DFT-r2SCAN predicts that TlZn(SO4)Cl (P21/c) has a mean on site force constant (Tl) of 24 N/m, a mean on site force constant (Zn) of 169 N/m, a mean on site force constant (S) of 1205 N/m, a mean on site force constant (Cl) of 70 N/m and a mean on site force constant (O) of 360 N/m.
DFT-r2SCAN predicts that Mg2ZnO3 (Cmc21) (at 300 K) has a cubic forces at classical thermal displacements percent of harmonic of 19, a four phonon percent of heat carrying phonons scattering of 5 and a tunnelling percent of conductivity of 1.
r2SCAN+U gives AgCoPO4 (#2) a highest phonon frequency of 1158 cm-1, a highest longitudinal phonon frequency at gamma of 1150 cm-1, a mean phonon frequency of 413 cm-1, a Debye temperature of the mean phonon frequency of 793 K, a widest phonon gap of 313 cm-1 and a zero point energy of 76.8 meV/atom.
r2SCAN+U predicts that goethite (FeO(OH)) has a rms displacement along one axis at 0 K (Fe) of 0.039 Å, a rms displacement along one axis at 0 K (O) of 0.055 Å and a rms displacement along one axis at 0 K (H) of 0.126 Å.